DFT results

Crystal	System	Theory	Remark	Thermochemical threshold energy at 0 K [eV]
the gas-phase dissociative electron attachment e⁻ + Hmmp → CH3OCH2C(CH3)2 + OH⁻	parent molecule: 1-methoxy-2-methyl-2-propanol	CCSD(T)//ωB97X-D3(BJ)	not checked against measurements	2.39
the gas-phase ion-pair formation e⁻ + SiBr4 → SiBr3⁺ + Br⁻ + e⁻	-	PBE0-D3(BJ)//ωB97X-D3(BJ)	not checked against measurements	8.10
gas-phase dissociative ionization e⁻ + Co(MeCp) → Co + MeCp⁺ + 2 e⁻	-	r2SCAN-D4//ωB97X-D3(BJ)	not checked against measurements; a ground state's spin is unsure	10.56
gas-phase dissociative electron attachment e⁻ + AsH(tBu) → As(tBu) + H⁻	-	PBE0-D3(BJ)//ωB97X-D3(BJ)	not checked against measurements	2.27
gas-phase ion-pair formation e⁻ + Si(OMe) → Si⁻ + OCH3⁺ (rearranged) + e⁻	-	ωB97M-V//ωB97X-D3(BJ)	not checked against measurements	10.44
gas-phase ion-pair formation e⁻ + InH2(NMe3) → InH2⁻ + NMe3⁺ + e⁻	-	PBE0-D3(BJ)//ωB97X-D3(BJ)	not checked against measurements	6.99
the gas-phase dissociative electron attachment e⁻ + MoF(OH) → Mo(OH) + F⁻	-	B2GP-PLYP-D3(BJ)//ωB97X-D3(BJ)	not checked against measurements	2.07
gas-phase dissociative electron attachment e⁻ + BH2(SMe) → BH(SMe)⁻ + H	-	CCSD(T)//ωB97X-D3(BJ)	not checked against measurements	3.67
dissociative electron ionisation of an isolated AlClI molecule into AlCl⁺, atomic iodine and 2 outgoing electrons	-	B2GP-PLYP-D3(BJ)//ωB97X-D3(BJ)	not checked against measurements	10.75
process RuH2Cl(g) + e⁻ → RuHCl(g) + H⁺(g) + 2e⁻	-	r2SCAN-D4//ωB97X-D3(BJ)	not checked against measurements; a species has a lower, rearranged form; a ground state's spin is unsure	16.19
gas-phase dissociative ionization e⁻ + Rh(allyl)(CO) → Rh(CO) + allyl⁺ + 2 e⁻	-	CCSD(T)//ωB97X-D3(BJ)	not checked against measurements	11.15
gas-phase dissociative ionization e⁻ + AlMe(NEtMe) → Al(NEtMe) + CH3⁺ + 2 e⁻	-	r2SCAN-D4//ωB97X-D3(BJ)	not checked against measurements	11.91